Formula  Symmetry  Case  Functional  Remark  EA [eV]
SnGeSSe  No. 26  isolated sheet, 4L  rev-vdW-DF2  doubtful  4.54